Computed values

Ru(0001), with a quarter layer of O in hcp hollows (2×2), surface Ru atom (bonded to H, O and 9 Ru; 1.1 Å below the adsorbate-free surface's top heavy atom; one of 2 alike) beside reacted SiHCl3 (split into Cl2Si (on O and Ru), H (on Ru) and Cl (on Ru)), coverage 0.99 per nm²
functional: r2SCAN on r2SCAN+rVV10 geometries
remark: other products may be lower
Ru Bader charge (ground state): 0.28 e
Q_Bader of Ru (final state, incl. core-hole charge): -0.04 e

the gas-phase reaction Al(CH3)2Cp → Al(cyclo[CCHCHCHCH])(CH3) + CH4
functional: ωB97M-V//PBE0-D3(BJ)
remark: this method missed its lab check on main-group barriers
ΔH‡ at 298 K for one step: 279.5 kJ/mol

bare Mo(110), Mo(C6H6)2 adsorbed on a full inhibitor layer of aniline (bound by aniline → C6H6N* + ½ H2; 2.6 per nm²), less one molecule per cell,, 1.54 nm² cell
functional: r2SCAN+rVV10
remark: not checked against measurements; a structure isn't fully relaxed
non-dissociative adsorption energy (negative if bound): -1.59 eV

vacancy-compensated Sc-doped Pca2₁ Hf0.5Zr0.5O2, Sc on 6.25% of cation sites and vacancies on 1.56% of O sites, (001) film, +2% biaxial strain, Hf15Zr15Sc2O63 SQS cell, homogeneous polarization switching with polar and spacer layers interchanged
functional: PBEsol
remark: not checked against measurements
barrier height for polarization switching: 16.1 meV per formula unit
energy of the switched state referenced to the as-built state, dopants staying on the same sites: 6.8 meV per formula unit
½ΔP on switching, c-axis component: 43.4 μC/cm²

(100)-(2×1) Si0.5Ge0.5 with one Cl on each dimer atom, etch step (*Ge)(*Si)SiCl2 → the surface without it + SiCl2(g) (SiCl2 leaving; once the site has reacted with 1 HCl), 1.22 nm² surface cell
functional: r2SCAN+rVV10
remark: this method missed its lab check on barriers; a lower path may exist; includes the strain of a crowded layer; one random arrangement of the alloy; the product is barely a minimum; the saddle may be that of another motion
energy barrier of the back reaction from the adsorbed products: 0.01 eV

amorphous InGaZnO4 (cooled at 270 K/ps), Ga atom (bonded to 4 O; 3.93 Å from the defect) at interstitial H (charge -1; as a hydroxyl; nearest metals Ga at 2.5 Å, Ga at 2.6 Å, Zn at 2.6 Å, Ga at 2.8 Å and Zn at 2.9 Å)
functional: r2SCAN
remark: such values missed their lab check; a learned potential made the glass; it may ionize in a larger cell; metals trap two of the electrons, and in HSE06 such forms are almost never as stable as charge +1
⁷¹Ga quadrupole coupling constant (C_Q): 23.1 MHz
EFG asymmetry parameter η: 0.51

gaseous NbF4Cl⁺, doublet, cation of: chlorotetrafluoroniobium
functional: ωB97X-D3(BJ)
zero-point vibrational energy (ZPVE): 0.285 eV
smallest harmonic wavenumber: 49 cm-1
highest harmonic frequency ω_max: 815 cm-1

an isolated pair of neutral F and Sr atoms, lowest electronic state found, positive if the Sr end is positive
functional: scalar-relativistic r2SCAN
dipole moment at R = 1 Å: -3.01 D
dipole moment at R = 1.1 Å: -2.98 D
dipole moment at R = 1.2 Å: -2.50 D
dipole moment at R = 1.3 Å: -1.78 D
dipole moment at R = 1.4 Å: -1.01 D
dipole moment at R = 1.5 Å: -0.28 D

O vacancy with 2 added H atoms near the amorphous Al2O3/amorphous InGa3Zn2O8 interface, within non-crystalline InGa3Zn2O8, 0.8 Å from interface no. 2
functional: HSE06
remark: one site in one model; a lower structure may be missing; the passivant doesn't stay bonded at the defect; not checked against measurements
binding energy relative to 2 separated H interstitials 5.5 Å deep in amorphous InGa3Zn2O8 (positive for binding), with the Fermi level at the a-InGa3Zn2O8 VBM: -0.38 eV
E_b (positive = bound) vs. 2 isolated interstitial H atoms 5.5 Å into a-InGa3Zn2O8, E_F at midgap of a-InGa3Zn2O8: -0.38 eV
H binding energy, positive when bound, referenced to 2 separate H_i 5.5 Å into a-InGa3Zn2O8, E_F at the CBM of a-InGa3Zn2O8: -0.38 eV

wurtzite Al0.67Sc0.33N carrying Zn on the cation sublattice at 2.08% site occupancy and O on the anion sublattice at 2.08% site occupancy, zero stress, one Al31Sc16ZnN47O special quasirandom structure (SQS)
functional: r2SCAN+rVV10
cell volume normalised by the number of cation sites: 23.01 Å^3
lattice parameter ratio c/a: 1.524
average internal parameter u: 0.3969

second saddle point on the pathway for aqueous-phase Si–N cleavage by HF in a SiH(OH)2–NHSiH3 cluster representing silicon nitride, 3 further explicit waters, etchant at 1 mol/L, associative path; at this point: Si-N breaks
functional: B3LYP-D4/C-PCM
r(Si–N_leaving): 2.474 Å
magnitude of the imaginary vibrational frequency: 121 cm-1

the reaction Co(CH2CHCH)* → Co* + CH2CHCH* on Co(0001)
functional: harmonic transition-state theory on rev-vdW-DF2
remark: this method missed its lab check on barriers; the saddle has no imaginary mode on a rigid slab
lg(k_fwd/s⁻¹) at 200 °C: 11.8
lg(k_fwd/s⁻¹) at 300 °C: 11.9
lg(k_fwd/s⁻¹) at 400 °C: 12.0
300 °C reverse rate constant per site at unit coverages, log10(k/s⁻¹): 11.4